Simulation summary

N2 adsorbed on the clean Ru(0001) surface, 0.99 intact molecules per nm² by RPBE (remark: the same calculation in r2SCAN+rVV10 missed its lab check) -> adsorption energy (negative if bound) -0.34 eV
wurtzite GaN (P63mc), Si on Ga's site, charge +1, no free-carrier scattering, 1e20 defects/cm³, 300 K, relaxation-time approximation by HSE06 (partly with r2SCAN force constants) + T-matrix and Boltzmann transport (remark: the same calculation in r2SCAN missed its lab check on dopants that give free carriers; the defect's scattering is probably a little low) -> phonon frequency (below which 50% of the heat is carried) 2.4 THz, phonon mean free path (below which 50% of the heat is carried) 750 nm
elementary step H2* → 2H* on Mo(110) with a H precoverage of 8.0 × 10¹⁴ atoms/cm², A = 1.12 nm² by harmonic transition-state theory on rev-vdW-DF2 (remark: this method missed its lab check on clean surfaces' barriers; it may split as it lands) -> log10 of the forward rate constant in s⁻¹ (200 °C) 13.0, log10 of the forward rate constant in s⁻¹ (300 °C) 13.1, log10 of the forward rate constant in s⁻¹ (400 °C) 13.1
3-atom Cu cluster on bare bixbyite In2O3(111), putative global minimum, unreacted with the surface by rev-vdW-DF2 (remark: the same calculation in r2SCAN+rVV10 missed its lab check; rests on an intact structure that is metastable against reacting with the surface) -> energy to detach one atom as an isolated adatom 0.48 eV
Si–H bond cleavage in the silicon cluster model SiH(SiH3)2-H by H2F3⁻ in aqueous solution, associative pathway, 3 additional explicit waters, etchant concentration 1 mol/L by r2SCAN-D4/SMD//B3LYP-D4 (remark: this method missed its lab check) -> Gibbs energy barrier at 25 °C (largest rise from the reactants or any minimum reached first) 65.3 kJ/mol, log10 of the Eyring rate per bond in s⁻¹ (25 °C, 1 mol/L of etchant) 1.4
gaseous RuCl(OH), name: chloro(hydroxo)ruthenium by ωB97M-V without VV10//ωB97X-D3(BJ) -> dipole moment 2.42 D
clean (100) surface of TiN, reaction W(CO)6 → W(CO)5* + CO*, supercell area of 1.16 nm² by r2SCAN+rVV10 -> Bader charge of the reacting Ti atom at the transition state 1.88 e, Bader charge of the reacting W atom at the transition state 1.57 e, Bader charge of the reacting C atom at the transition state 0.60 e
low quartz (SiO2), Ge–C complex (GeSi–CO), charge -1, spin 1/2, about C1 symmetry, nucleus: Si with 3 O at 1.63 to 1.65 Å and 1 C at 1.76 Å, 1.76 Å from the atom with the most spin by HSE06 hybrid DFT (remark: the isotropic part lacks core polarization) -> isotropic ²⁹Si hyperfine coupling a 45.3 MHz, axial ²⁹Si hyperfine coupling b (A∥ = a + 2b) -3.08 MHz
gaseous MoI3, name: molybdenum triiodide by binary-encounter-Bethe (BEB) theory on Hartree-Fock orbitals with an ωB97M-V threshold (remark: not checked against measurements; its ionization threshold is unsure; Hartree-Fock's electronic state may differ from DFT's) -> electron-impact ionization rate coefficient (Maxwellian electrons, kT = 2 eV) 1.1e-15 m³/s, electron-impact ionization rate coefficient (Maxwellian electrons, kT = 3 eV) 7.8e-15 m³/s, electron-impact ionization rate coefficient (Maxwellian electrons, kT = 5 eV) 4.2e-14 m³/s, electron-impact ionization rate coefficient (Maxwellian electrons, kT = 10 eV) 1.8e-13 m³/s
reaction RuF2(CO)2⁺(g) → RuF(CO)2⁺(g) + F(g) by ωB97M-V//ωB97X-D3(BJ) (remark: not checked against measurements; a ground state's spin is unsure) -> dissociation energy at 0 K 3.37 eV
the reaction SiF3I* → SiF2I* + F* on Si-terminated TaSi2(10-12) by rev-vdW-DF2 (remark: this method missed its lab check; a lower path, on which other bonds change too, may exist) -> activation barrier from the adsorbed reactant 0.79 eV, energy of the transition state relative to the gas-phase reactant 0.44 eV
gaseous SnMe3(tBu), name: (tert-butyl)trimethyltin by B2GP-PLYP-D3(BJ)//ωB97X-D3(BJ) (remark: not checked against measurements) -> vertical ionization energy 8.47 eV, adiabatic ionization energy 7.58 eV